| Formula | Space group | System | Method | Remark | Result |
|---|---|---|---|---|---|
| amorphous phase of GeO2 | - | reaction Ge-O + HF → Ge-F + H-O of one molecule with one Ge-O bond, at one 1.77 Å bond picked for a low product, with the attacked Ge bonded to 4 O, and the leaving O to 2 Ge at an angle of 114° to the bond | r2SCAN+rVV10 | this method missed its lab check on reaction energies; a learned potential made the glass | ΔEr with respect to the isolated gas molecule and the empty glass host (exothermic if < 0) -1.03 eV |
| gas-phase dissociative ionization e⁻ + BCpCl2 → BCl2⁺ + Cp + 2 e⁻ | - | - | CCSD(T)//ωB97X-D3(BJ) | not checked against measurements | minimum energy thermochemically required for the reaction at 0 K 11.03 eV |
| three-coordinated Si dangling-bond site (all three neighbours O) near the interface of SiO2 on a Si(001) substrate, interface model 4 | - | 3.3 Å into the amorphous SiO2 from interface 1, total charge 0, reaction: Si• + H2 → Si-H + H | HSE06 hybrid DFT | one path at one site in one model; the products have a lower arrangement; this method missed its lab check | ETS − EFS 0.25 eV; reaction energy (negative = exothermic) 0.26 eV |
| 4H-silicon carbide | - | F–vacancy defect pair (F_C–V_Si), 4H polytype, charge +1, spin 1, on the hexagonal site of Si and the quasi-cubic site of C, about Cs symmetry, nucleus: F with 2 Si at 1.88 Å, part of the defect, 3.27 Å from the atom with the most spin | DD-PBE0 on HSE06 geometries | - | Voronoi spin population of the atom 0.004 electrons |
| elementary step CH2CHCH* + * → CHCHCH* + H* on Mo(110) | - | - | RPBE//rev-vdW-DF2 | not checked against measurements | reaction energy with each species adsorbed separately -0.35 eV |
| the reaction Ni(CH2CHCH2)* → Ni(CH2CHCH)* + H* on Al/Ni-terminated NiAl(110) | - | - | RPBE//rev-vdW-DF2 | - | transition-state energy relative to the adsorbed reactant 1.52 eV |
| gas-phase reaction Hf(N(CH3)2)3Cp + HOSiH2OSiH2OH → Hf(OSiH2OSiH2OH)(N(CH3)2)3 + CpH | - | path: proton relay through the neighboring OH; second reactant: a molecular model of a pair of neighbouring silanols; surface modeled: silica | ωB97M-V//ωB97X-D3(BJ) | - | κ_Eckart (highest TS, 100 °C) 2.6; κ_Eckart (highest TS, 200 °C) 1.8; κ_Eckart (highest TS, 300 °C) 1.5; κ_Eckart (highest TS, 400 °C) 1.3 |
| chain-C6 adsorbed on Si-terminated NiSi2(111) | - | chain-C6: a chain of bare carbon atoms | rev-vdW-DF2 | this method missed its lab check; the surface itself rearranges | formation energy with CH4(g) and H2(g) as reference states 12.06 eV |
| amorphous SiOCN with 11% H (modelled as Si40O40N18C10H14) | - | one Ne atom | PBE0-D3(BJ) on r2SCAN+rVV10 geometries | not checked against measurements; the glass is a bond-switching model | insertion energy at the most favorable site (from the gas phase, negative when bound, median across 5 cells) -0.09 eV |
| amorphous SiO2 surface with an OH density of 4.1 nm⁻² | - | reaction O-H* + MoO2Br2 → O-MoO2Br* + HBr at a full inhibitor layer of bis(dimethylamino)dimethylsilane (bound by SiMe2(NMe2)2 + H* → SiC4H12N* + C2H7N; 2.1 per nm²), 1.45 nm² cell | HSE06-D3(BJ)//r2SCAN+rVV10 | not checked against measurements; one patch of a glass that a learned potential made; the slab has a lower form | ΔE_rxn (separated reactants → adsorbed products) -0.11 eV; net reaction energy with reactants and products at infinite separation -0.08 eV |
| substitutional Si on the Al site at the 180° domain wall lying in the (10-10) plane of wurtzite AlN | - | the zigzag inversion boundary IDB*, charge +1, one defect per 93 Å² of wall | PBEsol on r2SCAN+rVV10 geometries | not checked against measurements; uncorrected for its images' field, which can attract the wall | domain-wall binding energy of the defect (positive = bound) 0.091 eV; absolute difference in defect energy between the two domains 0.000 eV |
| Ta(cyclo[CCHCHCHCH])(CO)4 adsorbed on Si-terminated TaSi2(10-12) | - | - | rev-vdW-DF2 | the surface itself rearranges | d_min(Ta–Si), adsorbate Ta to surface Si 2.82 Å; shortest bond between an Ta atom of the adsorbate and an Ta atom of the surface 3.10 Å; d_min(C–Si), adsorbate C to surface Si 1.88 Å; d_min(C–Ta), adsorbate C to surface Ta 2.21 Å; d_min(O–Si), adsorbate O to surface Si 1.71 Å; d_min(O–Ta), adsorbate O to surface Ta 2.14 Å |
| OH-terminated α-Al2O3(0001) with a bridging-OH coverage of 15.3 per nm² | - | reaction O-SiMe3* + ZnEt2 → O-ZnEt* + SiMe3Et (inhibitor's displacement; following O-H* + SiMe3(NMe2) → O-SiMe3* + HNMe2; the grafted Si is bonded to one O of the surface), 1.37 nm² cell | transition-state theory on HSE06-D3(BJ)//r2SCAN+rVV10 | not checked against measurements; a lower path may exist | log₁₀ of the first-order rate constant for reaction from the adsorbed state, in s⁻¹, at 100 °C -38.4; log₁₀ of the first-order rate constant for reaction from the adsorbed state, in s⁻¹, at 200 °C -27.5; log₁₀ of the first-order rate constant for reaction from the adsorbed state, in s⁻¹, at 300 °C -20.4; log₁₀ of the first-order rate constant for reaction from the adsorbed state, in s⁻¹, at 400 °C -15.4 |
| Mo3Al | Pm-3n, no. 223 | diffusion of interstitial F, at the highest saddle for diffusion in three dimensions, F next to 3 Mo and 2 Al | r2SCAN meta-GGA | - | shortest fluorine-molybdenum distance 2.07 Å; shortest fluorine-aluminum distance 2.22 Å; distance between the F atom and the closest Mo site of the perfect lattice 1.75 Å; F hop length 1.35 Å |
| Si0.5Ge0.5(100)-(2×1), with one H on each dimer atom | - | reaction Ge-H* + SiH4 → Ge-SiH3* + H2, 1.22 nm² cell, gas at 10 Pa | transition-state theory on ωB97M-V//r2SCAN+rVV10 | r2SCAN+rVV10 missed its lab check on sticking probabilities; one random arrangement of the alloy | log10 of the site-normalised net rate (s⁻¹) at 150 °C, parallel reactions not considered -23.0; log10 of the site-normalised net rate (s⁻¹) at 250 °C, parallel reactions not considered -18.1; log10 of the site-normalised net rate (s⁻¹) at 350 °C, parallel reactions not considered -14.8; log10 of the site-normalised net rate (s⁻¹) at 450 °C, parallel reactions not considered -12.4 |
| wurtzite AlN with Er on 8.33% of the cation sites | - | stress-free, one quasi-random Al44Er4N48 cell | HSE06 hybrid DFT | the same calculation in r2SCAN+rVV10 missed its lab check | electronic dielectric constant in the basal plane 4.35; optical dielectric constant along the c-axis 4.52 |
| the gas-phase dissociative ionization e⁻ + CdF → Cd⁺ + F + 2 e⁻ | - | - | r2SCAN-D4//ωB97X-D3(BJ) | not checked against measurements | minimum energy thermochemically required for the reaction at 0 K 11.58 eV |
| rhenium at the coincidence-lattice interface of copper (111) with the (0001) face of β-phase Si3N4 | - | most stable site, one solute atom per 0.50 nm², matched at 9:1 surface cells, rotated by 0°, Si3N4 strained by -0.3% and -0.3% | r2SCAN meta-GGA | an idealized interface, with no sites tried inside the Si3N4 | shortest Re-N distance from the solute 1.99 Å; shortest Re-Cu distance from the solute 2.47 Å; shortest Re-Si distance from the solute 2.51 Å; Bader partial charge of the Re impurity atom 0.25 e; Hirshfeld magnetic moment of the Re solute 0.79 μB; Voronoi volume of the Re solute 12.5 Å3 |
| slab model of the monoclinic ZrO2 (-101) surface (P21/c, free-standing, 8 cation layers) | - | with 1 × (3 O replaced by 2 N) on each face per 35 Å² cell | HSE06 on r2SCAN+rVV10 geometries | this method missed its lab check; the k-mesh can miss a band edge | ionization energy from the bulk VBM averaged over both surfaces 7.60 eV |
| polar orthorhombic (Pca21) HfO2 with La on 6.25% of the cation sites and Ta on 6.25% of the cation sites | - | stress-free, one quasi-random Hf28La2Ta2O64 cell, uniform polarization reversal with the polar and spacer layers swapping roles | r2SCAN+rVV10 | this method missed its lab check; another path to the same state is lower; real films switch at far lower fields | intrinsic coercive field for forward switching, from the steepest slope of the energy path 12.5 MV/cm; intrinsic coercive field from the maximum slope of the switching path, backward 13.6 MV/cm |
| Si-N bond breaking by HF(aq) in SiCN modeled as a Si(NH2)3-N(CH3)SiH3 cluster | - | 3 further explicit waters, etchant at 1 mol/L, associative path | r2SCAN-D4/SMD//B3LYP-D4 | this method missed its lab check; probably overstates the barrier, as another protonated group would leave first; ωB97M-V's Si-N barriers are far below those from measured etch rates | ΔG‡(25 °C, largest rise from reactants or any earlier minimum) 40.4 kJ/mol; log10 of the reaction rate per bond in 1/s from the Eyring equation at 25 °C with 1 M etchant 5.7 |
| reaction PFBr(g) + e⁻ → PBr⁺(g) + F(g) + 2e⁻ | - | - | r2SCAN-D4//ωB97X-D3(BJ) | not checked against measurements | minimum energy thermochemically required for the reaction at 0 K 13.87 eV |
| dissociation of gaseous CuCl(C2H4) into CuCl and C2H4 | - | - | B2GP-PLYP-D3(BJ)//ωB97X-D3(BJ) | not checked against measurements | BDE at 0 K 1.76 eV |
| organosilicate glass (SiCOH) with two methyl groups to three Si (modelled as Si27C18O45H54) | - | one Cl2 molecule, at one cell's lowest site, centred 1.96 Å from the nearest atom of the undisturbed glass, closest contact Cl to H 2.74 Å | PBE0-D3(BJ) on r2SCAN+rVV10 geometries | not checked against measurements; the glass is a bond-switching model; for the intact gas, which may also react with the glass | insertion energy (from the gas phase, negative when bound) -0.24 eV |